First-principles data

crystal  symmetry  case  method  remark  result
CsOs<sub>2</sub>O<sub>6</sub>  I4<sub>1</sub>/amd  Cl substitutional on O, substitution level 1/24  DFT-PBEsol  -  D(E) averaged from about 0.4 eV below to about 0.4 eV above E<sub>F</sub> 0.527 states/eV per atom
GaVGe<sub>2</sub>  P3m1  -  DFT-PBEsol  -  D(E) averaged from about 0.2 eV below to about 0.2 eV above E<sub>F</sub> 0.733 states/eV per atom
Zn<sub>2</sub>SSe(010) surface  Cm  7.8 Å thick  DFT-PBE  doubtful: it includes the strain energy of another functional's geometry  surface formation energy 0.44 J m⁻²
HfPt<sub>3</sub>Se<sub>8</sub>  P2/m  ultrathin sheet, 1-layer slab  PBE+D3(BJ)  -  conduction band minimum below the vacuum level 4.58 eV